Calculated properties

## amorphous form of Ga2O3, Ga atom (bonded to 4 O and 1 H; to 5 O without the defect; 2.04 Å from the defect) at an O vacancy holding one H (charge +1; as H on metal; the missing O was bonded to 3 Ga; nearest metals Ga at 1.7 Å, Ga at 2.0 Å, Ga at 2.0 Å, Ga at 2.9 Å and Ga at 3.1 Å)
r2SCAN results
remark: not checked against measurements; a learned potential made the glass; without the cell's charged background, about 0.2 eV higher per unit of positive charge; with the core hole its sign may differ
initial-state Ga 1s binding energy relative to the average for gallium in the defect-free film: 0.47 eV
initial-state chemical shift of the Ga 1s XPS binding energy from the same atom's defect-free value: 0.56 eV

## amorphous InGaZnO4 of low density (5.24 g/cm³), Ga atom (bonded to 4 O; 3.06 Å from the defect) at interstitial H (charge -1; as H on metal; nearest metals In at 1.9 Å, In at 2.1 Å, Ga at 3.1 Å, Zn at 3.3 Å and Zn at 3.5 Å)
r2SCAN results
remark: not checked against measurements; a learned potential made the glass; usually not the lowest form at this charge; without the cell's charged background, about 0.2 eV higher per unit of positive charge; with the core hole its sign may differ
initial-state Ga 1s binding energy relative to the average for gallium in the defect-free film: 0.25 eV
initial-state chemical shift of the Ga 1s XPS binding energy from the same atom's defect-free value: 0.02 eV